We ran HSE06 + spin-orbit coupling on the AlGaN (50% Al)–AlGaN (68.75% Al) heterointerface (substrate: GaN(0001)) (remark: this method failed a lab check: barrier for holes) and found that its valence-band edge of Al₀.₅Ga₀.₅N above that of Al₀.₆₈₇₅Ga₀.₃₁₂₅N is 0.074 eV.